Calculated properties

Formula; System; Functional; Remark; Harmonic wavenumber (intensity-weighted mean) [cm-1]; Harmonic wavenumber with D in place of H [cm-1]
alpha-cristobalite SiO2(101) with mixed OSiMe3/OH termination (2.4 and 2.4 groups/nm², respectively); "band of the umbrella of CH3 bonded to Si (the higher in wavenumber of 2 such; 2 modes per cell) at the reacting site after the step O-H* + HfCl4 → O-HfCl3* + HCl, cell area 1.6 nm²"; r2SCAN+rVV10; "such values missed their lab check in r2SCAN+rVV10; one of several forms of this termination; the product may have lower forms"; 1268; 1006